Simulation summary

Crystal  Symmetry  Functional  Remark  Formation energy [eV per atom]
monoclinic ordered Ta₀.₈Nb₀.₂Se₂  Cm, monoclinic  r2SCAN+D3(BJ)  -  -0.94
tetragonal CdPbAs₂  I-42d, tetragonal  AM05  -  0.05
trigonal Ta₂W₄C₃N₃  P3m1, trigonal  DFT-PBEsol  -  -0.51
trigonal Cd₆Rh₂Pt  P-3m1, trigonal  DFT-PBEsol  -  -0.10
NbMoAgAl5  Pmm2  hybrid DFT (HSE06)  -  -0.31
tetragonal Zr₄CrC₂N₃  I4mm, tetragonal  DFT (r2SCAN)  not the ground state; doubtful  -1.33
monoclinic Li₇Ni₃  C2/m, monoclinic  DFT (LDA)  doubtful: it includes the strain energy of another functional's geometry  0.13
tetragonal ordered Ta₀.₈Nb₀.₂W  P4/mmm, tetragonal  DFT-PBEsol  -  -0.09